Calculated properties

Pb8 S2 Se3 Te3 [Pmm2], +2% strain along the [001] axis, no transverse cell relaxation; LDA; computed minimum direct band gap 0.515 eV